dissociative electron ionisation of an isolated V(NH2)2 molecule into V(NH2)⁺, neutral NH2 and 2 outgoing electrons
functional: PBE0-D3(BJ)//ωB97X-D3(BJ)
remark: not checked against measurements
thermochemical reaction threshold ΔE(0 K): 10.22 eV

clean amorphous Al2O3, Cl atom (in Cl3Ti; bonded to Ti; Cl-Ti 2.22 Å) of reacted TiCl4 (split into Cl3Ti (on Al and O) and Cl (on Al)), θ = 0.90 nm⁻²
functional: r²SCAN ΔSCF on r²SCAN+rVV10 geometries
remark: not checked against measurements; one small patch, and a learned potential made the glass; other products may be lower
Cl 2p3/2 BE shift (reference: Cl attached to Ti in TiCl4 vapor): -1.17 eV
Cl 2p3/2 XPS shift due to initial-state effects, relative to Ti-bound Cl in TiCl4 vapor: -0.26 eV
screening term in ΔEB(Cl 2p3/2) relative to Ti-bound Cl in TiCl4(g): -0.91 eV

sinoite (disilicon dinitride oxide), Si monovacancy (V_{Si}), total magnetic moment 0 μB for q = 0 and 1 μB for q = -1, metastable configuration at q = -1
functional: r²SCAN + one-dimensional multiphonon theory with HSE06 coupling
remark: one charge is never the lowest (negative U); such values missed their lab check badly, and real capture can be far faster
σn (direct multiphonon, 300 K, q = 0): 1.7e-21 cm²

non-crystalline Si3N4 with 4.3 surface NH2 and 4.3 surface NH per square nanometer, inhibitor layer of pivalic acid (bound by tBuCOOH + NH2* → C5H9O2* + NH3), in-plane cell area 1.16 nm²
functional: HSE06-D3(BJ)//r²SCAN+rVV10
remark: r2SCAN+rVV10 missed its lab check on layers' densities and losses; one patch of a glass that a learned potential made; the slab has a lower form
ΔE_rxn per added molecule, 0 → 0.9 nm⁻²: -0.87 eV
ΔE_rxn per added molecule, 0.9 → 1.7 nm⁻²: -0.72 eV
ΔE_rxn per added molecule, 1.7 → 2.6 nm⁻²: -0.62 eV
ΔE_rxn per added molecule, 2.6 → 3.4 nm⁻²: -0.22 eV
ΔE_rxn per added molecule, 3.4 → 4.3 nm⁻²: 2.62 eV

otherwise hydrogen-terminated Si(110) surface, band of the symmetric Si-Cl stretch of Cl bonded to Si (one mode per cell) at the reacting site after the step SiH2Cl2(g) → SiHCl2* + H* (at two bonded surface atoms (bare Ge and bare Ge)), 1.3 nm² per periodic cell
functional: rev-vdW-DF2
remark: the product may have lower forms
mean length of the bonds involved in the stretch: 2.074 angstrom

pristine NiAl(110), F atom (bonded to C; one of 6 alike) of intact adsorbed hexafluoroacetylacetone (enol), θ = 1.08 nm⁻²
functional: RPBE ΔSCF on r²SCAN+rVV10 geometries
remark: not checked against measurements
core-level F 1s binding-energy shift (relative to F bonded to C in gaseous Hhfac, 1.34 Å from its heavy neighbour, after adding the adsorbate-free surface's work function): -2.22 eV

the aqueous cleavage of the Si-O bond of SiH2(OH)-OSiH3 (a cluster model of hydrogen silsesquioxane) by acid hydrolysis with H3O⁺, 3 further explicit waters, etchant at 1 mol/L, associative path
functional: LC-ωPBE-D3(BJ)/SMD//B3LYP-D4
remark: this method missed its lab check; probably too high, as the hydronium must stay beside the bond
complexation free energy at 25 °C (reactant complex minus separated reactants): 33.5 kJ mol⁻¹
G(adduct intermediate) − G(separated reactants) at 25 °C: 79.0 kJ mol⁻¹
Gibbs free energy of the product complex relative to the separated reactants at 25 °C: 55.6 kJ mol⁻¹

Sn2/Ti(0001), most stable structure that is 3D or stands on the surface
functional: PBEsol
remark: the program warned about an electronic state; the slab's magnetism may be an artefact
shortest Sn-Sn internuclear distance in the cluster: 2.72 angstrom
minimum distance to surface Ti atoms: 2.57 angstrom
sum of the Hirshfeld spin moments of the cluster atoms: 0.9 μB
adhesion energy relative to the free cluster frozen in its supported geometry (positive = bound): 3.73 eV